First-principles data

| Formula | Space group | Case | Functional | Remark | Electron affinity [eV] |
|---|---|---|---|---|---|
| NaBeB3O6 (010) surface | Pna2_1 | outermost layer O, subsurface Be, from the bulk band edges | r2SCAN | - | 1.59 |
| scheelite-type HfSiO4 (101) surface | I4_1/a | outermost layer O, subsurface Si, O, O and HfO, from the bulk band edges | r2SCAN | - | 3.00 |
| CaZrGeO5 (10-2) surface | P-1 | outermost layer O, subsurface O and O, from the bulk band edges | HSE06 | - | 3.27 |
| CuMg2GaS4 (110) surface | I-42m | outermost layer Mg2S2, subsurface CuGaS2, from the bulk band edges | r2SCAN | - | 3.33 |
| BaMoOF4 | Pbcm | (010) surface, ending in 3 F over Ba, from the bulk band edges | r²SCAN+U | - | 3.55 |
| BiN2F3 | P21/m | (001) surface, ending in N over N, from the bulk band edges | r²SCAN+rVV10 | - | 2.55 |
| AgGaGeO4 | I-4 | (110) surface, ending in O over Ge, from the bulk band edges | r2SCAN | - | 5.78 |
| Nd2Ta2O7Cl2 | C2/m | (40-1) surface, ending in Cl over O, from the bulk band edges | HSE06 | 4f levels left out | 3.40 |
| HgGeSe (010) surface | Pmn2_1 | outermost layer Ge, subsurface Se, from the bulk band edges | r²SCAN+rVV10 | - | 4.42 |
| Mg4MnTe4Se | I-4 | (110) surface, ending in half a plane of Te over Mn, from the bulk band edges | r²SCAN+rVV10 | - | 3.35 |
| C6H8Ag2N4O6S (11-1) surface | P-1 | outermost layer H (out of HO2), subsurface CNO, 2 H, 2 O (out of HO2) and AgH, from the bulk band edges | HSE06 | - | 4.19 |
| ordered GaSb0.25As0.75 (210) surface | P-43m | outermost layer half a plane of Ga, subsurface SbAs, from the bulk band edges | HSE06 | - | 3.99 |